P63/mmc TaS2(0001) on Fm-3m CdO(100) by r2SCAN+rVV10 with HSE06 band edges (remark: this method failed a lab check: a barrier's change between two metals on one substrate) → electron injection barrier 0.140 eV, hole injection barrier 0.738 eV
calcium sulfide (100) [Fm-3m]/magnesium selenide (100) [Fm-3m] stack, coincidence cell 2 by r2SCAN+rVV10 with HSE06 band edges → VBM of CaS relative to MgSe -0.540 eV, CBM of CaS relative to MgSe 0.319 eV
iridium(001)/ZrO2-terminated cubic perovskite-structured barium zirconate (001) stack by r2SCAN+rVV10 → metal–substrate distance 2.15 Å
P63/mcm Hf5Ge3(10-10) on R-3c LaAlO3(10-14) by r2SCAN+rVV10 (remark: this method failed a lab check: work of separation) → work of separation (WoS) 2.62 J/m²